KHgUCl6 (P-31c)
functional: r²SCAN+rVV10
heat of formation: -1.80 eV per atom

Nb6VAl (Cmmm)
functional: DFT-r2SCAN
heat of formation: -0.08 eV per atom

NaMgSnCl6 (P-31c)
functional: r²SCAN+rVV10
heat of formation: -1.70 eV per atom

tetragonal Ca₂NiPd₃Sn₄ (#115)
functional: DFT-r2SCAN
heat of formation: -0.61 eV per atom

hexagonal AlGa₂Hf₆ (#189)
functional: DFT-r2SCAN
heat of formation: -0.36 eV per atom

monoclinic ScSiZn₁₁ (#12)
functional: DFT-r2SCAN
heat of formation: -0.08 eV per atom

Fr2UCl6 (P-3m1)
functional: r²SCAN+U
heat of formation: -2.26 eV per atom

monoclinic N₅Nb₅O₁₄Sr₁₀ (#12)
functional: DFT-r2SCAN
heat of formation: -2.55 eV per atom

monoclinic Au₂K₃RbSb₂ (#6)
functional: r²SCAN+rVV10
heat of formation: -0.58 eV per atom

Ca8RuAg2 (Cm)
functional: DFT-r2SCAN
heat of formation: -0.04 eV per atom

cubic LaMgPd₄ (#216)
functional: DFT-r2SCAN
heat of formation: -0.70 eV per atom

Rb2CaP4O12 (I-4)
functional: DFT-r2SCAN
heat of formation: -2.58 eV per atom

orthorhombic BCuZr (#63)
functional: DFT-r2SCAN
heat of formation: -0.58 eV per atom

orthorhombic Au₃Cu₂Zn₄ (#71)
functional: DFT-r2SCAN
heat of formation: -0.09 eV per atom

cubic GdO₆Sr₂U (#225)
functional: r²SCAN+U
heat of formation: -3.40 eV per atom

triclinic C₃₂H₂₆Mn₂N₄O₁₀ (#2)
functional: r²SCAN+rVV10
heat of formation: -0.37 eV per atom

rhombohedral Ca₂Cl₆InLi (#146)
functional: r²SCAN+rVV10
heat of formation: -2.26 eV per atom

trigonal CsI₆PuY (#149)
functional: r²SCAN+U
heat of formation: -1.62 eV per atom

tetragonal CoCu₂Pd₉ (#123)
functional: DFT-r2SCAN
heat of formation: -0.04 eV per atom

monoclinic PSe (#12)
functional: r²SCAN+rVV10
heat of formation: -0.02 eV per atom

tetragonal AgGa₂Sc₃ (#123)
functional: DFT-r2SCAN
heat of formation: -0.52 eV per atom

orthorhombic B₄MoU (#65)
functional: DFT-r2SCAN
heat of formation: -0.58 eV per atom

triclinic C₂I₁₂NY₇ (#2)
functional: r²SCAN+rVV10
heat of formation: -1.54 eV per atom

monoclinic AgGdS₃Yb (#12)
functional: DFT-r2SCAN
heat of formation: -1.78 eV per atom

tetragonal GdO₈P₂Y (#119)
functional: DFT-r2SCAN
heat of formation: -3.27 eV per atom

orthorhombic GeIn₂La₅ (#55)
functional: DFT-r2SCAN
heat of formation: -0.61 eV per atom

orthorhombic AgLa₂O (#63)
functional: DFT-r2SCAN
heat of formation: -1.59 eV per atom

Y4Rh3Ir (P4/mmm)
functional: DFT-r2SCAN
heat of formation: -0.88 eV per atom

Rb3AgPu2Se6 (C2/m)
functional: r²SCAN+rVV10
heat of formation: -1.39 eV per atom

monoclinic C₆H₈Cl₂N₄O₈ (#14)
functional: r²SCAN+rVV10
heat of formation: -0.13 eV per atom

monoclinic Ge₄Pd₂Y₃ (#12)
functional: DFT-r2SCAN
heat of formation: -0.93 eV per atom

tetragonal Au₇Ba₂Ge (#115)
functional: DFT-r2SCAN
heat of formation: -0.50 eV per atom